Simulation summary

formula  symmetry  case  theory  calculated band gap [eV]  experimental value
rock salt SrSe  Fm-3m, cubic  -  optB88-vdW  2.17  band gap = 3.81 eV (NaCl type, single crystal, 2 K, indirect, X conduction band to Gamma valence band)
CuAu-ordered Ga₀.₅Al₀.₅As  -  -  GW (G0W0 from PBE)  1.73  -
kotulskite (PdTe)  P63/mmc  -2.4% uniaxial strain along [0001]  DFT (r2SCAN)  0.00  unstrained PdTe (NiAs type, P63/mmc): band gap = 0 eV (a metal, no gap)
zinc blende ZnSe  -  -  GW (G0W0 from PBE)  2.38  band gap = 2.67 eV (cubic, 300 K)
hexagonal close-packed Re  -  (10-10) in-plane biaxial strain of +1.5%  LDA+SOC  0.00  unstrained Re (P63/mmc): band gap = 0 eV (a metal, no gap)
NaCl-type NaBr  -  (110) in-plane biaxial strain of -0.5%  GW (G0W0 from PBE)  6.62  unstrained NaBr (Fm-3m): band gap = 7.7 eV (single crystal)
antifluorite Be₂C  -  ε_[111] = +0.8%, uniaxial  hybrid DFT (HSE06)  1.91  -
Ag₃LiCl₄  Pm-3m, cubic  -  DFT (PBEsol)  0.91  -
CuZn  R-3m, rhombohedral  -  LAK  0.00  CuZn (Pm-3m): band gap = 0 eV (metallic, no gap)
Mg₂CaAs₂  P-3m1, trigonal  -  r2SCAN+D3(BJ)  1.65  -
zinc blende AlAs  -  (111) in-plane biaxial strain of +1.6%  HSE03  1.84  unstrained AlAs (F-43m): band gap = 2.2 eV (298 K)
2H-SnS₂  P-3m1, trigonal  (0001) biaxial strain, ε_∥ = +1.5%, ε_⊥ = 0  HSE06@PBE  1.95  SnS2 (P-3m1): band gap = 2.1 eV (n-type)